Calculated properties

Crystal; System; Theory; Remark; Result
α-cristobalite SiO2(101) with 4.9 single silanols per nm²; "band of the Hf-O stretch of OH bonded to Hf (mixed with the bend of OH bonded to Hf; the 2nd highest in wavenumber of 3 such; one mode per cell) at the reacting site before the step Hf-O-H* + InMe3 → Hf-O-InMe2* + CH4 (earlier: HfCl4 binds at O-H and loses Cl as HCl, then H2O replaces the grafted group's Cl with OH, releasing HCl (three times)), 1.6 nm² cell"; PBEsol; -; mean bond distance of the stretching bonds 1.993 angstrom
clean Si(111)-2 × 2 bearing adatoms; band of the Si-B stretch of BH3 bonded to Si (one mode per cell) at the reacting site after the step B2H6(g) → BH3* + BH3(g) (at an adatom and the nearest rest atom (bare Si and bare Si)), 1.5 nm² supercell; r2SCAN+rVV10; the product may have lower forms; "mean bond distance of the stretching bonds 2.016 angstrom; Cartesian force constant of the bonded pair projected onto the bond axis 7.0 eV/Å²"